| compound | symmetry | system | theory | remark | result |
|---|---|---|---|---|---|
| CsCdAlP2 | C2/m | - | WC | doubtful | harmonic mean of the directional hole effective masses 0.669 m0 |
| Mg5SSeTe3 | R3m, #160 | under uniaxial strain of -2.4% in the [1-100] direction | r2SCAN | - | harmonic mean of the directional hole effective masses 0.538 m0; E(ε) − E(0) 2.365 meV atom⁻¹; applied uniaxial stress (σ > 0 for tension) -1.024 GPa |